SrMg2Y (space group P4/mmm), (110) surface, 13.9 Å film by HSE06 -> computed energy band gap 0.00 eV
Nb2 Si2 Ti1(100) surface (space group P4/mbm), 10.0-Å-thick slab by HSE06 -> computed energy band gap 0.00 eV
MgB2, (10-11) film, about 11 Å thick by MS1 -> computed energy band gap 0.00 eV
Ge1 Hf2 Ni1 Si1 (space group C2/m) by AM05 -> computed energy band gap 0.00 eV
C2 Ga1 Ta4 Zn1(112̄0) surface (space group P6̄m2), 4.6-Å-thick slab by r2SCAN+SOC -> computed energy band gap 0.00 eV
V1 W2(001) surface (space group I4/mmm), 18.5-Å-thick slab by r2SCAN -> computed energy band gap 0.00 eV
MoVS3Se (space group Cm) by vdW-DF3-opt1 -> computed energy band gap 0.00 eV
GaAl3P2Sb2 (space group Cm) by DD-PBE0 -> computed energy band gap 0.96 eV